Calculated properties

We ran r2SCAN+D3(BJ) on VTa2TiS8 (P2/m, No. 10) and found that its density of states within about 0.4 eV of the Fermi energy is 0.412 states/eV per atom, its spin polarization ratio near the Fermi energy is 32.41 %, its Voigt–Reuss–Hill shear modulus is 33.50 GPa, its Hill Young's modulus EH is 80.38 GPa, its maximum local spin moment is 1.590 μ_B and its polycrystalline Poisson's ratio ν (Hill average) is 0.200.
When Hg2Cd2MgTe5 (Cm, No. 8) is calculated with DFT (PBEsol), the ΔEf is -0.37 eV/atom.
We ran BLYP on hafnium nickel tin half-Heusler and found that its computed Eg is 0.44 eV. In experiments on it, the band gap is 0.22 eV (half-Heusler, approximate, undoped).
We ran PBEsol+SOC on CaMg2AgSi (I4mm) and found that its density of states within about 0.2 eV of the Fermi energy is 0.422 states/eV per atom.
When copper gallium telluride (CuGaTe2) (Pm, No. 6) is calculated with r2SCAN+D3(BJ), the ΔEf is -0.20 eV/atom. In the lab, CuGaTe2 (I-42d) shows a formation enthalpy of -168.2 kJ/mol.
When Ru2AgCu5 (P3m1) (on the lattice of Ru2NiCu5) is calculated with DFT (PBEsol) (remark: doubtful: the average over energy may be far from the value at the Fermi level itself, and can even change the other way), the density of states within about 0.2 eV of the Fermi energy is 0.775 states/eV per atom.
We ran DFT (PBEsol) on K3NaAg2SbBi (Pm, No. 6) (Pm order with 52% unlike pairs) and found that its cell volume per atom is 32.1 A^3/atom.
When In2LiAgTe4 (I-4, No. 82) is calculated with DFT (PBEsol), the computed Eg (direct) is 0.806 eV.
When V2FeS6 (C2/m, No. 12) (-1% uniaxial strain along [010]) is calculated with PBEsol+DMFT, the largest long-lived d-shell local moment in the paramagnetic state is 0.309 μ_B, the highest instantaneous on-site magnetic moment of the d electrons is 1.766 μ_B and the mass enhancement factor is 1.223.
We ran DFT (PBEsol) on VPt2Al4 (R-3m) (remark: not the ground state) and found that its density of states within about 0.4 eV of the Fermi energy is 0.500 states/eV per atom, its Voigt–Reuss–Hill shear modulus is 80.26 GPa, its Hill Young's modulus EH is 206.0 GPa, its single-crystal elastic constant C11 is 283.5 GPa, its single-crystal elastic constant C12 is 114.6 GPa and its single-crystal elastic constant C13 is 86.90 GPa.
When LaZnAl2Si (I4mm) is calculated with DFT (r2SCAN), the density of states within about 0.2 eV of the Fermi energy is 0.473 states/eV per atom.
We ran DFT (PBEsol) on MoHf4 (R-3m, No. 166) and found that its bulk modulus K is 129 GPa.
We ran rigid-ion Morse (force field) on ZrBaGeO5 (C2/c, No. 15) and found that its cell volume per atom is 15.2 A^3/atom.
When Ti6MoNb (P4/mmm, No. 123) is calculated with OFR2 (remark: doubtful: it includes the strain energy of another functional's geometry), the ΔEf is 0.09 eV/atom.
When CoAl2 (Fddd) is calculated with MACE-MPA-0 (machine-learned potential) (remark: without LO-TO splitting), the top zone-centre optical mode is 382 cm⁻¹.
We ran GW (G₀W₀@HSE06) on LiAs3O8 (C2/m, No. 12) (-1.5% biaxial strain in the (001) plane) and found that its computed Eg is 4.85 eV.
When Cu8U3ScSi8 (I4mm, No. 107) (+4.5% biaxial strain in the (001) plane) is calculated with MACE-MPA-0 (machine-learned potential), the cell volume per atom is 16.1 A^3/atom.
When C3H5ClN2S (P21/c, No. 14) is calculated with rVV10 (remark: doubtful), the electron effective mass is 4.62 m_e.
We ran DFT (PBEsol) on Mn2AlInN (P4/mmm) (on the lattice of Mn2FeInN) and found that its mean NN distance is 2.065 angstrom and its ⟨dNN⟩ (Al site, 2-fold coordination) is 1.929 angstrom.
We ran DFT (r2SCAN) on antiperovskite SnY3C and found that its ΔEf is -0.83 eV/atom.
We ran vdW-DF-C09 on PtCoSi2 (Pmc21, No. 26) and found that its density of states within about 0.2 eV of the Fermi energy is 0.255 states/eV per atom.
When AlAuV2 (I4/mmm, No. 139) is calculated with DFT (r2SCAN), the density of states within about 0.2 eV of the Fermi energy is 0.640 states/eV per atom, the Voigt–Reuss–Hill shear modulus is 56.67 GPa, the Hill Young's modulus EH is 154.1 GPa, the single-crystal elastic constant C11 is 220.4 GPa, the single-crystal elastic constant C12 is 211.6 GPa and the single-crystal elastic constant C13 is 118.0 GPa.
We ran MEAM (force field) on PdMo (R-3m, No. 166) and found that its total-energy difference E − E_Pmma is 20.86 meV per atom.
When V4GaPb (P4/mmm) is calculated with DFT (r2SCAN), the ΔEf is 0.00 eV/atom.